{"formula": "monoclinic HfO2(-111), initially bare, with O replaced by 2 F at 0.8 per nm²", "case": "recoil ejection of F from the surface, 1.31 nm² slab at 0 K, outermost F launched along the outward normal, 3 bonds to substrate Hf", "xc": "r2SCAN", "remark": "not checked against measurements", "unrelaxed binding energy of F (cost of removal as a neutral atom, all atoms fixed) [eV]": 7.03}
{"formula": "Ge(100)-(2×1), with one H on each dimer atom", "case": "recoil ejection of Ge from the surface, kick along the outward normal to the Ge atom, which has 4 Ge-Ge bonds to the surface and lies 2.72 Å below the highest atom, 1.28 nm² cell at 0 K", "xc": "r2SCAN+rVV10 on r2SCAN geometries", "remark": "the same calculation in r2SCAN missed its lab check on differences between elements' cohesive energies", "unrelaxed binding energy of Ge (cost of removal as a neutral atom, all atoms fixed) [eV]": 7.79}
{"formula": "Mo(110), with half a layer of O in threefold hollows (2×1), then modified (added F: 7.2 per nm²)", "case": "recoil ejection of MoO from the surface, kick along the outward normal to the group MoO as a whole with ligands that it shared with its neighbours, which has 10 Mo-Mo, 1 Mo-F, 1 Mo-O and 2 O-Mo bonds to the surface and whose Mo lies 1.42 Å below the highest atom, 1.12 nm² cell at 0 K", "xc": "r2SCAN", "remark": "this method missed its lab check on differences between elements' cohesive energies", "energy to remove a neutral MoO fragment to infinity without any relaxation [eV]": 10.75}
{"formula": "Si0.5Ge0.5(100)-(2×1), with one H on each dimer atom, then modified (H replaced by Cl: 4.9 per nm²)", "case": "recoil ejection of Cl from the surface, kick along the outward normal to the Cl atom, which has 1 Cl-Ge bond to the surface and is outermost, 1.22 nm² cell at 0 K", "xc": "PBEsol on r2SCAN geometries", "remark": "not checked against measurements", "unrelaxed binding energy of Cl (cost of removal as a neutral atom, all atoms fixed) [eV]": 3.83}
{"formula": "reconstructed amorphous Al2O3 with OH, plus 0.9 HF per nm²", "case": "recoil ejection of F from the surface, F atom 0.72 Å below the topmost atom, with 1 F-Al bond to the surface, recoil along the outward surface normal, 1.11 nm² cell, 0 K", "xc": "r2SCAN+rVV10 on r2SCAN geometries", "remark": "not checked against measurements; a learned potential made the glass", "unrelaxed binding energy of F (cost of removal as a neutral atom, all atoms fixed) [eV]": 7.18}
{"formula": "reconstructed amorphous SiO2 with OH, plus 5.5 HF per nm²", "case": "recoil ejection of SiF3 from the surface, center-of-mass impulse on SiF3 along the outward normal, with its Si atom 1.77 Å below the highest atom and 2 Si-O bonds to the substrate, cell area 1.45 nm², T = 0 K", "xc": "r2SCAN+rVV10 on r2SCAN geometries", "remark": "not checked against measurements; a learned potential made the glass", "energy to remove a neutral SiF3 fragment to infinity without any relaxation [eV]": 10.36}
{"formula": "initially bare cubic TaN(100), then modified (N replaced by 3 F: 1.3 per nm²)", "case": "recoil ejection of F from the surface, outermost F atom with 1 F-Ta bond to the surface, recoil along the outward surface normal, 0.77 nm² cell, 0 K", "xc": "r2SCAN+rVV10 on r2SCAN geometries", "remark": "not checked against measurements", "unrelaxed binding energy of F (cost of removal as a neutral atom, all atoms fixed) [eV]": 6.16}
{"formula": "reconstructed amorphous InGaZnO4 with OH, then OH replaced by Cl at 3.4 per nm²", "case": "recoil ejection of Zn from the surface, out-of-plane outward kick to Zn, surface bonds 3 Zn-O and 1 Zn-Cl, 1.79 Å below the highest atom, 1.16 nm² cell, T 0 K", "xc": "PBEsol on r2SCAN geometries", "remark": "not checked against measurements; a learned potential made the glass", "unrelaxed binding energy of Zn (cost of removal as a neutral atom, all atoms fixed) [eV]": 7.44}